We ran ωB97M-V/SMD//B3LYP-D4 on Sn silicate Si-O scission by F⁻(aq) (cluster model SiF3-OSn(OH)3) (3 further explicit waters, etchant at 1 mol/L, associative path) (remark: this method missed its lab check; includes the metal's uptake of water; the metal may hold too few waters; forms with a further bridge, which can be much lower, were left out) and found that its Gibbs free energy of the third intermediate (adduct) relative to the separated reactants at 25 °C is -74.9 kJ/mol, its ΔG_IM4 relative to the sum of the isolated reactants (adduct, T = 25 °C) is -73.0 kJ/mol, its free energy of TS5 (Si-O bond breaking) at 25 °C with respect to the separated reactants is -44.5 kJ/mol and its ΔG(separated reactants → product complex) at 25 °C is -56.3 kJ/mol.